Computed values

With HSE06, we obtain for WSi2N4 (P63/mmc) a theoretical least direct gap of 2.98 eV and a theoretical band gap with spin-orbit coupling of 2.57 eV.

Calculations on ScAlO3 (R3c, No. 161) with r²SCAN yield a bulk modulus of 195 GPa. Experimentally, ScAlO3 (GdFeO3-type perovskite, Pnma) has a bulk modulus of 218 GPa (isothermal, from high-pressure compression).

Calculations on NiP2 (Pbca, No. 61) with r²SCAN yield a net moment of 0.0 μB per atom.

With r2SCAN+rVV10, we obtain for KLiAgSbSeS3 (P1, No. 1) an energy of formation of -0.7 eV per atom.

Calculations on Lu2MgHfN4 (I4/mmm) with r²SCAN yield an energy of formation of -1.8 eV per atom.

Calculations on Hf2Pb2N (P-3m1, No. 164) with r²SCAN yield a density of 12.05 g/cm³, a cohesive energy of 5.40 eV/atom and a states at Fermi level of 0.269 per eV per atom.

With r²SCAN, we obtain for TiVGaC (P63mc, No. 186) a density of 5.96 g/cm³, an energy above competing phases of -1 meV/atom, a cohesive energy of 5.67 eV/atom and a states at Fermi level of 0.37 per eV per atom.

With r2SCAN+rVV10, we obtain for the (210) facet of CdSiN2 (Pna21, No. 33) a surface energy of 2.0 J/m².